DFT results

When VSi2 in P6222 (0.2 at.% excess V) is calculated with PBEsol + dilute-defect thermodynamics (remark: the same calculation in r2SCAN missed its lab check on diffusion in compounds; a lower path may exist), the in-plane (⟂ c) effective diffusion activation energy at 300 °C, V vacancy mechanism, including formation and migration terms is 8.34 eV, the Arrhenius activation energy of D⊥c for the Si antisite-vacancy pair at 300 °C, including defect formation and migration is 13.19 eV and the Q_eff (E_f + Em) for diffusion via V interstitials, ⊥ c, 300 °C is 5.51 eV.